Simulation summary

At the r2SCAN+rVV10 level, the (011) surface plane of orthorhombic Cs3HgBr5 (Pnma, No. 62) (top layer Br, then Br and Hg, from the bulk band edges) shows an ionisation energy of 6.8 eV.

According to r2SCAN meta-GGA, the (20-1) surface plane of monoclinic Bi2MgO4 (C2/m, No. 12) (top layer Bi, then O, from the bulk band edges) has an ionisation energy of 5.4 eV.

At the HSE06 hybrid DFT level, the (210) surface of InAl3Sb4 (P-43m) (ending in Sb over InAl, from the bulk band edges) shows an ionisation energy of 4.7 eV.

According to HSE06 hybrid DFT, the (110) surface plane of monoclinic C10H12MnN2O6 (C2/c, No. 15) (top layer H (out of NH2), then H (out of CH), H (out of OH), C (out of C2H), C, H, H, CH (out of C2H), O (out of OH), C (out of CH), NH (out of NH2) and CO, from the bulk band edges) has an ionisation energy of 5.4 eV.

At the HSE06 hybrid DFT level, the (10-11) surface of Sr3NiPtO6 (R-3c) (ending in O over SrNi, from the bulk band edges) shows an ionisation energy of 5.0 eV.

At the r2SCAN meta-GGA level, the (010) surface of Sr2Sn(OH)8 (P21/c) (ending in H over O, from the bulk band edges) shows an ionisation energy of 6.0 eV.

According to HSE06 hybrid DFT, the (011) surface plane of orthorhombic La7GdO12 (I212121, No. 24) (top layer Gd, then 3 O, from the bulk band edges) has an ionisation energy of 5.3 eV.

According to r2SCAN+U, the (01-12) surface plane of rhombohedral Ba6Ni5O15 (R32, No. 155) (top layer O (out of BaO), then O, Ni, O, 2 Ba (out of Ba2O) and 2 O, from the bulk band edges) has an ionisation energy of 5.0 eV.

At the HSE06 hybrid DFT level, the (001) surface of AlPSe3S (P1) (ending in half a plane of P over 2 Se, from the bulk band edges) shows an ionisation energy of 6.5 eV.

According to r2SCAN+rVV10, the (101) surface plane of orthorhombic GeF2 (P212121, No. 19) (top layer Ge, then F, from the bulk band edges) has an ionisation energy of 6.8 eV.

According to HSE06 hybrid DFT, the (110) surface of perovskite SrTaO2N (I4/mcm) (ending in O over Ta2N2, from the bulk band edges) has an ionisation energy of 6.0 eV.

At the HSE06 hybrid DFT level, the (100) surface plane of cubic Ba2MnUO6 (Fm-3m, No. 225) (top layer half a plane of Ba2O2, then MnUO4, from the bulk band edges) shows an ionisation energy of 3.3 eV.

According to HSE06 hybrid DFT, the (103) surface plane of orthorhombic Y2Se3 (Fddd, No. 70) (top layer Y2Se3, then Y2Se3, from the bulk band edges) has an ionisation energy of 5.8 eV.

At the r2SCAN meta-GGA level, the (100) surface of Li4P2O8·4H2O (P21/c) (ending in H over LiO, from the bulk band edges) shows an ionisation energy of 6.0 eV.

At the HSE06 hybrid DFT level, the (10-11) surface plane of rhombohedral Cu2NiMn3O8 (R-3m, No. 166) (top layer half a plane of Mn, then Cu, from the bulk band edges) shows an ionisation energy of 3.8 eV.

According to HSE06 hybrid DFT, the (001) surface of La2CuS4 (P21/c) (ending in S over S and La, from the bulk band edges) has an ionisation energy of 5.5 eV.

According to HSE06 hybrid DFT, the (102) surface of chalcopyrite AgGaS2 (I-42d) (ending in S over Ag2Ga2S2, from the bulk band edges) has an ionisation energy of 6.5 eV.

According to HSE06 hybrid DFT, the (21-34) surface plane of rhombohedral Bi3InO6 (R-3, No. 148) (top layer O, then O and Bi2O, from the bulk band edges) has an ionisation energy of 5.6 eV.

At the HSE06 hybrid DFT level, the (11-20) surface of SrB12H12 (P31c) (ending in H (out of BH2) over H (out of BH), H, B (out of BH), H, B, B, BH (out of BH2) and BH, from the bulk band edges) shows an ionisation energy of 8.6 eV.

As measured, CdS (P63mc) has an ionisation energy of 7.21 eV. At the r2SCAN+rVV10 level, the (01-12) surface plane of rhombohedral CdS (R3m, No. 160) (top layer half a plane of Cd, then S, from the bulk band edges) shows an ionisation energy of 6.5 eV.

According to r2SCAN+U, the (11-1) surface of Ba2LaMoO6 (C2/m) (ending in O over LaMoO2, from the bulk band edges) has an ionisation energy of 3.9 eV.

At the r2SCAN+rVV10 level, the (001) surface of ZrMo2O8 (C2/m) (ending in O over Mo, from the bulk band edges) shows an ionisation energy of 9.1 eV.

At the HSE06 hybrid DFT level, the (110) surface of Cu2Ga2Te3S (C2) (ending in Te over Ga, from the bulk band edges) shows an ionisation energy of 5.3 eV.

At the r2SCAN+rVV10 level, the (001) surface plane of monoclinic Ag2CdGeTe2Se2 (C2, No. 5) (top layer half a plane of Cd, then Te, from the bulk band edges) shows an ionisation energy of 5.2 eV.

According to r2SCAN+U, the (100) surface of CrVAsO6 (P42nm) (ending in 3 O over CrVAs, from the bulk band edges) has an ionisation energy of 7.2 eV.

According to r2SCAN meta-GGA, the (11-20) surface plane of hexagonal Gd3CuSiS7 (P63, No. 173) (top layer Gd, then GdS, from the bulk band edges) has an ionisation energy of 4.5 eV.

According to HSE06 hybrid DFT, the (1-10) surface plane of triclinic Cd(H2PO3)2·H2O (P-1, No. 2) (top layer H (out of HO), then H, O (out of HO) and O, from the bulk band edges) has an ionisation energy of 8.4 eV.

At the HSE06 hybrid DFT level, the (001) surface of CuGa2AsSe2 (I-4m2) (ending in half a plane of Cu over Se, from the bulk band edges) shows an ionisation energy of 5.2 eV.

At the r2SCAN+U level, the (10-2) surface of Cs6Cr2O7 (P21/c) (ending in CsO over Cs, from the bulk band edges) (remark: The ionisation energy lies outside the usual range, so it may be wrong) shows an ionisation energy of 1.3 eV.

According to r2SCAN meta-GGA, the (001) surface plane of orthorhombic CaGa2S4 (Fddd, No. 70) (top layer half a plane of Ca, then S, Ga2S2, S and Ca, from the bulk band edges) has an ionisation energy of 5.1 eV.

At the r2SCAN+rVV10 level, the (011) surface plane of orthorhombic CsLuCdTe3 (Cmcm, No. 63) (top layer Cd, then Te, from the bulk band edges) shows an ionisation energy of 4.8 eV.

At the HSE06 hybrid DFT level, the (11-20) surface plane of rhombohedral BaSrNF (R3m, No. 160) (top layer BaSrNF, then BaSrNF, from the bulk band edges) shows an ionisation energy of 2.4 eV.